DFT results

When Pd on Ga's site in wurtzite GaN (P63mc) (charge 0, spin 3/2, about C3v symmetry, nucleus: Ga with 4 N at 1.93 to 1.95 Å, 3.2 Å from the atom with the most spin, mean of 3 alike) is calculated with r²SCAN on HSE06 geometries (remark: the sign means little, as η is near 1), the quadrupole coupling eQVzz/h of ⁶⁹Ga is 4.55 MHz.
We ran HSE06 hybrid DFT on the complex formed by Mg on the Ga site and F on the O site in monoclinic gallium(III) oxide (charge +1, spin 1/2, on the O site with 3 Ga at a mean 1.91 Å and the Ga site with 6 O at a mean 2.00 Å, about C1 symmetry, nucleus: Ga with 4 O at 1.80 to 1.92 Å, 1.92 Å from the atom with the most spin) and found that its quadrupole coupling eQVzz/h of ⁶⁹Ga is 33.7 MHz, its field-gradient asymmetry η is 0.24, its net spin on the atom (in its Voronoi cell) is -0.005 electrons, its net s spin on the atom (in its PAW sphere) is -0.005 electrons, its net p spin on the atom (in its PAW sphere) is -0.009 electrons and its net d spin on the atom (in its PAW sphere) is 0.005 electrons.